First-principles data

tetragonal Nb4Si3GeSe4 [I-42m] by HSE06+D3(BJ) => electronic density of states near the Fermi level (within about 0.4 eV) 0.330 states/eV per atom
trigonal Ti3S2Te4 [P3m1] by r2SCAN+rVV10 => lowest zone-center optical phonon frequency (negative if imaginary) 20.28 cm⁻¹